Computed values

Calculations on the Ta interstitial in niobium disilicide (NbSi2) (P6222, no. 180) with optB86b-vdW on r²SCAN geometries (remark: not checked against measurements; it pushes an atom of Nb off its site) yield a solution energy of Ta relative to bulk Ta of 4.61 eV. With HSE06, we obtain for a La–H defect pair (La(Hf)–H(i)) in zircon-type hafnium orthosilicate (charge +1, spin 1/2, about C1 symmetry, nucleus: La with 8 O at 2.24 to 2.50 Å and 1 H at 2.64 Å, part of the defect, 4.79 Å from the atom with the most spin) (remark: the defect's images may have set the spin's place) a net unpaired spin inside the atomic Voronoi polyhedron of 0.004 electrons, an integrated s spin density inside the atomic PAW sphere of 0.001 electrons and a p-orbital spin population in the atom's PAW sphere of 0.003 electrons. Calculations on a knocked-on oxygen atom in hafnia (HfO2) (baddeleyite-type monoclinic cell, a < b < c, β = 99°, recoil atom bonded to 3 Hf, 192-atom supercell at 0 K, PKA direction [0.28 -0.91 -1], 45° off the direction to a bonded neighbour, impact parameter 0.3 Å to the O atom 2.5 Å ahead, single trajectory, PKA energy 39.1 eV) with r2SCAN (remark: not checked against measurements; the pseudopotentials are a few % off in the closest collision) yield a trajectory maximum of E_pot − E_pot(perfect crystal) of 28.82 eV. With PBE0-D3(BJ)/SMD//B3LYP-D4, we obtain for the reaction HCl + Zn(OH)(SeH)(H2O)2 → ZnCl(OH)(H2O)2 + SeH2 in aqueous solution (pure water as a continuum only, non-dissociated solutes at 1 mol/L) (remark: checked against only a few measurements) a free energy of reaction ΔG_r (T = 25 °C) of -38.8 kJ mol⁻¹. With r²SCAN+rVV10 with HSE06 band edges, we obtain for vanadium replacing Sb in stibnite antimony sulfide (Pnma, no. 62) (4c site, 5-fold coordinated by sulfur, average site–S distance 2.70 Å) (remark: less sure for a partly filled d or f shell; this method missed its lab check) a (-/3-) transition level above the valence band of 1.52 eV and a (-/3-) transition level below the conduction band of 0.30 eV. Calculations on the band of the bend of OH bonded to Si (2 modes per cell) at the reacting site before the step O-H* + MoO2Cl2 → O-MoO2Cl* + HCl on fully passivated Si(100)-2×1 with one OH on each dimer atom along one side of the row and one H on each along the other (1.2 nm² supercell) with r²SCAN+rVV10 yield an assigned motion's contribution to the vibrational band of 73 %. With r²SCAN+rVV10, we obtain for the reaction Ge-Se + CH3OH → Ge-OCH3 + H-Se of one molecule with one Ge-Se bond in GeSe with an amorphous structure (at one 2.58 Å bond picked as typical, with the attacked Ge bonded to 2 Se and 1 Ge, and the leaving Se to 3 Ge at angles of 92° and 93° to the bond, before the molecule comes) (remark: a learned potential made the glass) a net Bader charge of the germanium atom under attack of 0.61 e and a Bader charge q(Se) of the leaving atom of -0.64 e. Calculations on cleavage of chlorine from surface-bound AlCl3, with AlCl2 and Cl both staying adsorbed, on NiAl(100) terminated by aluminum with optB88-vdW//rev-vdW-DF2 (remark: the same calculation in rev-vdW-DF2 missed its lab check) yield an energy barrier for the surface reaction from the adsorbed initial state of 0.26 eV and a transition-state level on the energy profile, with the gas-phase reactant as zero of -2.55 eV. Calculations on B replacing O in rhombohedral perovskite LAO with HSE06 yield a shortest B–O bond length, q = +5 of 1.36 Å, an off-center displacement of B (charge state +5) of 2.63 Å, a shortest B–O bond length, q = +3 of 1.39 Å, an off-center displacement of B (charge state +3) of 0.88 Å, a shortest B–O bond length, q = +2 of 1.48 Å and an off-center displacement of B (charge state +2) of 0.85 Å. Calculations on hydrogen interstitial defect in amorphous In-Si-Zn oxide of metal composition In:Si:Zn = 3:1:2 (-1 charge state, OH with O bonded to In×3 (2.16/2.17/2.42 Å), d(H···O) = 1.48 Å to the next O) with r2SCAN (remark: a learned potential made the glass; this method's wavenumbers just missed their lab check) yield a harmonic O–H bond-stretching wavenumber of 2370 1/cm, an O–H distance of 1.034 Å and a Q_B(H) of 0.62 e. With binary-encounter-Bethe (BEB) theory on G0W0 levels//ωB97X-D3(BJ), we obtain for gaseous V(tBu)Cl3 (name: (tert-butyl)trichlorovanadium) (remark: not checked against measurements) a total electron-impact ionization cross section at 70 eV of 25.3 Å², a total electron-impact ionization cross section at 100 eV of 24.6 Å², a total electron-impact ionization cross section at 200 eV of 19.4 Å², a total electron-impact ionization cross section at 500 eV of 11.3 Å² and a total electron-impact ionization cross section at 1000 eV of 6.84 Å². With LAK on r²SCAN geometries, we obtain for a Zn atom (bonded to 4 O at 1.92 to 2.00 Å) (the higher in coupling of 2 such) in amorphous In-Ga-Zn oxide (In:Ga:Zn = 1:3:6) (defect-free, quenched sample 6) (remark: such values missed their lab check; a learned potential made the glass) a ⁶⁷Zn quadrupolar coupling constant C_Q of -13.8 MHz. Calculations on BAs (F-43m) with Te on 1.56% of the As sites (5.7×10²⁰ cm⁻³) (periodic array of neutral dopants, at the undoped r2SCAN lattice, no spin-orbit coupling) with LAK on r²SCAN geometries (remark: not checked against measurements) yield an E_F − E_C (rigid-band approximation, undoped host at the same electron concentration) of 0.193 eV and a rigid-band density of states at the Fermi level of the undoped host at the same electron concentration of 4.7e+21 per eV per cm³. Calculations on the reaction Al (second layer) + Ge (top layer) → Al (top layer) + Ge (second layer) (direct exchange between the top two layers; the two bonded atoms swap places directly, with no adatom or vacancy to help) on clean Si(001)-(2×1) with its surface layer replaced by Ge (surface cell area 2.36 nm²) with rev-vdW-DF2//r²SCAN+rVV10 (remark: not checked against measurements; the reference surface relaxed to a lower form) yield a ΔE to the best-site product found of -0.30 eV. With r2SCAN, we obtain for α-Ga2O3 (R-3c) with 1.56 at.% of the Ga sublattice occupied by Ge (6.5×10^20 cm^-3) (periodically doped with neutral impurities, r2SCAN cell parameters from before doping, excluding SOC) (remark: not checked against measurements) a relative band velocity at E_F (doped/undoped, with the dopant-array band-folding correction) of 1, a retained spectral weight (unfolded band, Fermi surface) of 97 %, a germanium admixture in the band at the Fermi energy of 2.6 % and a Fermi-surface band character from the original atom on the dopant site, before substitution of 0.8 %. Calculations on F at the asymmetric 61.9° grain boundary (1 -5 5)/(-7 -1 1) (Σ17) in fluorite CoSi2 (lowest arrangement found, 3.96 solute atoms per nm²) with PBEsol (remark: not checked against measurements; the solute changed the boundary's structure; a lower structure may exist) yield a ⟨E_seg⟩ per solute atom (from its most stable bulk CoSi2 site, negative if bound) of -1.79 eV. With r²SCAN+rVV10, we obtain for a C atom (bonded to N and 3 C; one of 2 alike) of intact adsorbed SiH2(NHtBu)2 on bare Cu(111) (coverage 0.67 per nm²) a r(C-N) of 1.48 Å, a length of the C–C bond of 1.53 Å and a Δz above the uppermost heavy atom of the adsorbate-free surface of 4.1 Å. Calculations on an O atom (bonded to 4 In; 2.77 Å from the defect) at interstitial H (charge -1; as H on metal; nearest metals In at 1.9 Å, In at 2.0 Å, In at 2.9 Å, In at 3.1 Å and In at 3.3 Å) in amorphous In-Zn oxide (In:Zn = 5:1) with HSE06 on r²SCAN geometries (remark: such values missed their lab check; a learned potential made the glass; usually not the lowest form at this charge; includes a lasting rearrangement of the glass) yield a NQCC C_Q for ¹⁷O of 2.84 MHz. With LAK on r²SCAN geometries, we obtain for an O atom (bonded to 1 In, 2 Ga and 1 Zn; 3.22 Å from the defect) at interstitial H (charge -1; as a hydroxyl; nearest metals Ga at 2.4 Å, Ga at 2.4 Å, In at 2.8 Å, Ga at 2.9 Å and Ga at 3.0 Å) in amorphous multicomponent oxide with In, Ga and Zn cations in a mole ratio of 1:2:1 (remark: such values missed their lab check; a learned potential made the glass; it may ionize in a larger cell; metals trap two of the electrons, and in HSE06 such forms are almost never as stable as charge +1; includes a lasting rearrangement of the glass) a NQCC C_Q for ¹⁷O of 2.16 MHz. With harmonic transition-state theory on rev-vdW-DF2, we obtain for MoOCl4* → MoOCl3* + Cl* on Mo(321) precovered with 7.2 CO/nm² (1.11 nm² surface supercell) (remark: this method missed its lab check on clean surfaces' barriers; the layer rearranges into a higher form than its reference, and a lower one may exist; any barrier to entering the layer is left out; may be too fast, as any rise to the separated fragments isn't counted) a log10(s_r) at 300 °C, with s_r the reactive sticking coefficient without blocking by the layer of 0.0. Calculations on a tetragonal P4mm KNbO3(001) slab between two Ir-terminated IrAl(001) contacts held at the same potential (16 cation planes thick, ending in NbO2 below and KO above, CsCl-type IrAl strained to fit the film, abrupt single-domain model, polarized toward the top interface, reached by spontaneous reversal from the opposite polarity) with RPBE on r²SCAN+rVV10 geometries (remark: not checked against measurements; the electrode is strained by up to 6.1%; sensitive to the k-mesh; carriers spilled into the film in r2SCAN+rVV10, so barriers and fields reflect a pinned band edge, not the interface) yield an out-of-plane electric field E_film (negative if opposed to the polarization P) of -1.2 MV/cm. Calculations on vacancy-trapped carbon in osmium (Os) (P63/mmc, no. 194) (C coordinated by 5 Os, vacancy formation energy included, C from CH4 releasing H2) with r2SCAN (remark: not checked against measurements) yield a solution energy E_sol excluding zero-point energy of 6.02 eV and a heat of solution with zero-point correction of 5.46 eV. With LAK on r²SCAN geometries, we obtain for an In atom (bonded to 4 O at 1.99 to 2.20 Å) in amorphous In-Ga-O with In:Ga = 2:1 (undefected host, quenched structure no. 5) (remark: such values missed their lab check, which had only other elements; a learned potential made the glass) a ¹¹⁵In C_Q of -345 MHz. With PBEsol, we obtain for a supported Pt_4 cluster on θ-TaN(0001) terminated by a complete NH layer at the next N positions (lowest-energy structure found, unreacted with the surface) (remark: the same calculation in r2SCAN+rVV10 missed its lab check; a larger cell may hold a lower, longer shape; rests on an intact structure that is metastable against reacting with the surface; the program warned about an electronic state; an idealized termination) a mean adsorption energy per atom relative to free atoms (positive = exothermic) of 3.87 eV.